Computed values

ordered TaNbMo₀.₅W₀.₅P₃ in Amm2 was studied in r2SCAN meta-GGA, where its average bond length from W to its 6 closest atoms equals 2.475 Å. Within PBE+D3(BJ), TaWS₃Se in Pm is found to have an average bond length from W to its 6 closest atoms of 2.452 Å. Within r2SCAN meta-GGA, Ti₂WNbO₈ in Cm is found to have an average bond length from W to its 6 closest atoms of 1.995 Å and an average bond length from Nb to its 6 closest atoms of 2.054 Å. Within DFT (PBEsol), ordered Ta₂Mo₀.₅W₀.₅CN₂ in Cm is found to have an average bond length from W to its 6 closest atoms of 2.201 Å and an average bond length from Mo to its 6 closest atoms of 2.204 Å. Mo₂WHfSeTe₇ in Pm was studied in rev-vdW-DF2, where its average bond length from W to its 6 closest atoms equals 2.728 Å and its average bond length from Hf to its 6 closest atoms equals 2.794 Å. Within PBE+D3(BJ), WMo₂NbS₃Se₅ in Pm is found to have an average bond length from W to its 6 closest atoms of 2.462 Å and an average bond length from Mo to its 6 closest atoms of 2.501 Å. Within DFT (PBE), WMoTa₃C₅ in Imm2 is found to have an average bond length from W to its 6 closest atoms of 2.213 Å. Mo₂WZrSe₂Te₆ in Pm was studied in rev-vdW-DF2, where its average bond length from W to its 6 closest atoms equals 2.707 Å and its average bond length from Zr to its 6 closest atoms equals 2.829 Å. HfW2TiO8 in P2/m was studied in DFT (PBEsol), where its average bond length from W to its 6 closest atoms equals 2.013 Å. ordered Li₂VMo₀.₅W₀.₅O₄ in P-1 was studied in r2SCAN meta-GGA, where its average bond length from W to its 6 closest atoms equals 2.080 Å.